{"compound": "CaZn2AlGa", "space_group": "F222, orthorhombic", "method": "optB86b-vdW", "remark": "doubtful: it includes the strain energy of another functional's geometry", "ΔH_mix relative to CaZn2Al2 (I4/mmm) and CaZn2Ga2 (I4/mmm) [meV per atom]": -1.032}